Calculations on the (101) surface of Ta2Fe6C in I4/mmm with r²SCAN yield an electron work function of 3.91 eV.

Calculations on the Mn3Ga2 (103) surface in I4/mmm with r²SCAN yield an electron work function of 4.20 eV.

With r²SCAN, we obtain for the (132) surface of Mn2Co3Si in Cmmm an electron work function of 4.55 eV.

With r²SCAN, we obtain for the Ti4Mn2InSn (111) surface in P-4m2 an electron work function of 3.70 eV.

With r²SCAN, we obtain for the (101) surface of Co2Rh in I4/mmm an electron work function of 4.41 eV.

Calculations on the (012) surface of Mn3Pd4In in Pmma with r²SCAN yield an electron work function of 4.51 eV.

Calculations on the CdSnSb2 (010) surface in P2_1/c with r2SCAN+rVV10 yield an electron work function of 4.52 eV.

Calculations on the Nb4BN2 (012) surface in Cmcm with r²SCAN yield an electron work function of 4.13 eV.

Calculations on the ZrMn2Ru3 (10-11) surface in P-3m1 with r²SCAN yield an electron work function of 4.00 eV.

Calculations on the orthorhombic cobalt ditelluride (110) surface in Pnnm with r2SCAN+D4 yield an electron work function of 5.09 eV.

Calculations on the Ta3O (02-21) surface in R-3c with r²SCAN yield an electron work function of 3.85 eV.

Calculations on the CoZn (010) surface in Pnma with PBEsol yield an electron work function of 4.86 eV.